First-principles data

Formula; Symmetry; System; Method; Result
AlInSbAs; No. 160; neutral In vacancy defect (VIn); r²SCAN+rVV10; change in net magnetic moment per vacancy 0.95 μB
Bi4Cu3La3; No. 220; -; DFT-HSE06; calculated min. direct gap 0.60 eV
Ga8SbAs7; R3m; -; the study of doping limits (r²SCAN, against HSE06's band edges); p-type Fermi-level pinning energy above the valence-band maximum -1.09 eV
GaHgCa2; No. 26; -; revTPSS; calculated E_gap 0.00 eV